Formula  Space group  Case  Method  Linear thermal expansion at 300 K in dynamics under a universal potential [10⁻⁶/K]
orthorhombic TaNiGa  Cmcm  temperature: 1600  PET-OMat, by classical dynamics at 300 K  11.1
orthorhombic ordered Ba2Ge0.5Si0.5O2  Pmn2_1  temperature: 1600  PET-MAD, by classical dynamics at 300 K  20.6
orthorhombic TlFeO2  Ima2  temperature: 800  PET-OMat, by classical dynamics at 300 K  20.2
tetragonal ThNi8BeSi4  I4/mcm  temperature: 1600  PET-MAD, by classical dynamics at 300 K  12.2